DFT-PBEsol run on FeCsI2Br (C2/m) finished: atomic volume = 39.7 Å³ per atom
r2SCAN+D3(BJ)-ATM run on NbOBr2 (C2), 2D slab, N = 2 layers finished: EA = 4.82 eV
DFT-PBEsol run on MgCd2Zn2Se5 (R3m), (11-20) surface, 6.2 Å film finished: calculated min. direct gap = 1.794 eV
r2SCAN+rVV10 run on LaOH (F-43m), (110) surface, 7.9 Å film finished: specific surface energy = 0.96 J/m^2
SevenNet-0 (machine-learned potential) run on InRhRuTi (F-43m) finished: atomic volume = 15.8 Å³ per atom
PET-MAD-S 1.6 (machine-learned potential) run on (100)-oriented MgCs2Cl4 surface (I4/mmm), film 5.1 angstroms in thickness finished: specific surface energy = 0.20 J/m^2
DFT (r2SCAN) run on CoBaO2 (P3_121), neutral interstitial hydrogen atom, supercell size: 36 atoms finished: largest atomic shift in the host crystal = 0.471 Å
MN15-L run on Ag6SrAs2 (P4/mmm) finished: D(E) averaged from about 0.4 eV below to about 0.4 eV above EF = 0.313 states/eV per atom
HISS run on Cd8Se7Te (Pm), neutral Se vacancy (site 2 of 5), 32-atom cell finished: calculated largest energy gap near the Fermi level = 2.301 eV, calculated gap between the highest occupied and lowest unoccupied levels = 2.301 eV
DFT (r2SCAN) run on melilite-type CoSr2Ge2O7, neutral vacant oxygen site (next to 2 Ge), supercell size: 48 atoms finished: total spin magnetic moment of the cell = 12 μ_B, highest spin moment of any atom = 2.536 μ_B
DFT-PBEsol run on Pd8Fe2Cr (C2/m) (remark: not the ground state) finished: magnetization M = 0.99 μB/atom
DD-RSH-CAM run on SnCd6O8 (Fm-3m), neutral vacant oxygen site (5-fold site), supercell size: 30 atoms finished: calculated largest energy gap near the Fermi level = 0.701 eV, calculated gap between the highest occupied and lowest unoccupied levels = 0.701 eV